Q: What does r2SCAN+rVV10 give for Cd substituting for Ga (site 2 of 3) in In4Ga3AlSb8 (Cm) (1 in 6)?
A: The calculated E_LUMO − E_HOMO is 0.000 eV.

Task: estimate the r2SCAN meta-GGA result for neutral interstitial Cu (Cuᵢ) in trigonal CuRhF₆ (P3̄1c) (periodic cell with 48 atoms).
Answer: calculated E_LUMO − E_HOMO 0.000 eV

Task: estimate the B3LYP result for a Ru atom occupying a Si lattice site (Ru_Si) in monoclinic strontium orthosilicate (1-in-4 replacement).
Answer: calculated E_LUMO − E_HOMO 2.992 eV

Q: What does DFT (PBEsol) give for a P atom occupying an O lattice site (P_O) (site 1 of 2) in rhombohedral CdBi₂PbO₆ (R3) (1-in-24 replacement)?
A: The calculated E_LUMO − E_HOMO is 0.136 eV.

Q: What does r2SCAN+D4 give for monoclinic Ba₄Mg₂AsO₅ (C2) (small pair separation)?
A: The calculated E_LUMO − E_HOMO is 0.000 eV.

Task: estimate the r2SCAN+rVV10 result for Ni substituting for B (next to 1 As and 3 P) in B7P2As3Sb2 (R3m) (1 in 28) (remark: doubtful: the moment doesn't fit the electron count, so bands are partly filled on this k-mesh).
Answer: calculated E_LUMO − E_HOMO 0.000 eV

Q: What does SOGGA11 give for a Bi atom occupying a Pb lattice site (Bi_Pb) (site 2 of 7) in monoclinic Pb₇Se₃Te₄ (Cm) (1-in-21 replacement)?
A: The calculated E_LUMO − E_HOMO is 0.000 eV.

Task: estimate the TASK result for neutral Mg on the Cl site (Mg_Cl) (next to 2 Mg and 1 Mn) in a sheet of Mg₂MnCl₆ (periodic cell with 27 atoms).
Answer: calculated E_LUMO − E_HOMO 1.528 eV

Q: What does TPSSh give for Rb3ErP2O8 (P-3m1)?
A: The calculated E_LUMO − E_HOMO is 4.002 eV and the largest local spin magnetic moment μ_spin is 2.854 μ_B.

Q: What does HSE06+D3(BJ) give for a Bi atom occupying a Se lattice site (Bi_Se) (site 1 of 4) in trigonal Ti₂Sn₃S₆Se₄ (P3m1) (1-in-12 replacement)?
A: The calculated E_LUMO − E_HOMO is 0.000 eV.

Q: What does DD-RSH-CAM give for Zn substituting for Ag in Cs4AgI3 (Cmmm) (1 in 4)?
A: The calculated E_LUMO − E_HOMO is 1.728 eV, the net spin magnetization integrated over the cell is 1 μ_B and the largest local spin magnetic moment μ_spin is 0.082 μ_B.

Q: What does BEEF-vdW give for a Mn atom occupying an In lattice site (Mn_In) in zinc-blende indium arsenide (F4̄3m) (12.5% Mn substitution)?
A: The calculated E_LUMO − E_HOMO is 0.000 eV.

Task: estimate the sX-LDA result for As substituting for Se (site 3 of 7) in Mg2Cd4HgSe7 (R3m) (1 in 28).
Answer: calculated E_LUMO − E_HOMO 0.000 eV

Task: estimate the rev-vdW-DF2 result for an As atom occupying a Bi lattice site (As_Bi) in triclinic Sr₂HgPBi (P1̄) (1-in-6 replacement) (remark: doubtful: the k-points may have missed a band edge, or a crossing of bands).
Answer: calculated E_LUMO − E_HOMO 0.052 eV

Task: estimate the DSH result for an Y atom occupying a W lattice site (Y_W) (site 2 of 2) in monoclinic tungsten trioxide (P2₁/c) (1-in-8 replacement).
Answer: calculated E_LUMO − E_HOMO 2.919 eV, net spin magnetization integrated over the cell 3 μ_B and largest local spin magnetic moment μ_spin 0.810 μ_B

Task: estimate the r2SCAN+rVV10 result for monoclinic ordered In₀.₇₅Ga₀.₂₅As₀.₅Sb₀.₅ (C2).
Answer: calculated E_LUMO − E_HOMO 0.142 eV

Q: What does DSH give for S substituting for B (7-fold site) in alpha-B (R-3m) (8.33% S)?
A: The calculated E_LUMO − E_HOMO is 0.475 eV, the net spin magnetization integrated over the cell is 1 μ_B and the largest local spin magnetic moment μ_spin is 0.305 μ_B.

Task: estimate the HSE06+D3(BJ) result for a substitutional Be atom (Be_Se) in trigonal selenium (P3₁21) (11.1% Be substitution).
Answer: calculated E_LUMO − E_HOMO 0.000 eV

Task: estimate the HSE06 hybrid DFT result for a neutral Si vacancy defect (v_Si) in rhombohedral YSiO (R3̄m) (periodic cell with 24 atoms).
Answer: calculated E_LUMO − E_HOMO 0.000 eV

Q: What does MS-B86bl give for monoclinic AlIn₈As₉ (Cm) (small pair separation)?
A: The calculated E_LUMO − E_HOMO is 0.145 eV.

Q: What does r2SCAN meta-GGA give for neutral interstitial Ni (Niᵢ) in cubic LaNiBi (F4̄3m) (periodic cell with 24 atoms)?
A: The calculated E_LUMO − E_HOMO is 0.000 eV.

Task: estimate the ωB97X result for O substituting for Br in RbAgH2Br4 (I222) (1 in 16).
Answer: calculated E_LUMO − E_HOMO 6.062 eV, net spin magnetization integrated over the cell 1 μ_B and largest local spin magnetic moment μ_spin 0.368 μ_B

Task: estimate the DD-r2SCANH result for a P atom occupying an O lattice site (P_O) (site 2 of 2) in rhombohedral La₃BiO₆ (R3̄) (1-in-24 replacement).
Answer: calculated E_LUMO − E_HOMO 2.297 eV, net spin magnetization integrated over the cell 1 μ_B and largest local spin magnetic moment μ_spin 0.563 μ_B

Q: What does HSE06 hybrid DFT give for RbKSn2Bi2 (P3m1)?
A: The calculated E_LUMO − E_HOMO is 0.153 eV.